Calculated properties

La2Ni7Al3 (space group P2/m)
functional: DFT (r2SCAN)
absorptive part of the interband relative permittivity at 0.5 eV: 99
absorptive part of the interband relative permittivity at 0.75 eV: 57
absorptive part of the interband relative permittivity at 1 eV: 39
absorptive part of the interband relative permittivity at 1.25 eV: 30
absorptive part of the interband relative permittivity at 1.5 eV: 23
absorptive part of the interband relative permittivity at 2 eV: 16

Sc2InO (space group Cmcm)
functional: DFT (r2SCAN)
unscreened Drude plasma frequency ħω_p: 2.77 eV
lowest unscreened intraband plasma energy over electric-field directions: 1.74 eV
lowest bulk plasmon energy: 13.17 eV
solar absorptance of an opaque sample: 49 %
visible light transmittance of a 10 nm film: 29 %
spectral width of the hyperbolic regime: 0.00 eV

Y4GeTe2S (space group P2/m)
functional: r²SCAN+rVV10
11 component of the elastic stiffness tensor in Voigt notation: 132 GPa
12 component of the elastic stiffness tensor in Voigt notation: 35.6 GPa
13 component of the elastic stiffness tensor in Voigt notation: 51.1 GPa
22 component of the elastic stiffness tensor in Voigt notation: 133 GPa
23 component of the elastic stiffness tensor in Voigt notation: 51.5 GPa
33 component of the elastic stiffness tensor in Voigt notation: 121 GPa

SrRh2Si (space group Pmmn)
functional: DFT (r2SCAN)
mean Bader atomic volume of strontium: 19.3 Å³
mean Bader atomic volume of rhodium: 22.2 Å³
mean Bader atomic volume of silicon: 14.6 Å³

FeTiIrO6 (space group P-31c)
functional: hybrid DFT (HSE06)
max. abs. magnetic moment per Fe atom (within atomic spheres): 4.04 μB
max. abs. magnetic moment per Ir atom (within atomic spheres): 0.76 μB

C3H3N3S3 (space group P-1)
functional: r²SCAN+rVV10
n(S 3p) per atom summed over filled states: 4.3
band center ε_3p − E_VBM of occupied S states: -1.88 eV

Fe4ZnAl5 (space group Pmmm)
functional: DFT (r2SCAN)
logarithmic derivative of the magnetic moment with respect to volume: 1.35
incompressibility K: 124 GPa

ZnSbF6 (space group R-3)
functional: DFT (r2SCAN)
15 component of the elastic stiffness tensor in Voigt notation: 1.0 GPa

Y3BiS6 (space group P21/m)
functional: DFT (r2SCAN)
mean Bader atomic volume of yttrium: 14.6 Å³
mean Bader atomic volume of bismuth: 21.7 Å³
mean Bader atomic volume of sulfur: 29.1 Å³

ZrCoIrIn (space group F-43m)
functional: DFT (r2SCAN)
real permittivity ε′ at 633 nm: 15
ε″(633 nm): 12

HfTiMnCo (space group P4mm)
functional: DFT (r2SCAN)
magnetization M: 0.00 μB per atom

BaCu2Se2 (space group Pnma)
functional: DFT (r2SCAN)
DOS effective mass md* of the conduction band: 0.29 m₀
effective DOS Nc (T = 300 K): 3.8e+18 cm^-3
ΔE to next CB: 0.12 eV
valence-band hole effective mass: 0.62 m₀
hole density-of-states effective mass: 0.81 m₀
effective density of states in the valence band at 300 K: 1.8e+19 cm^-3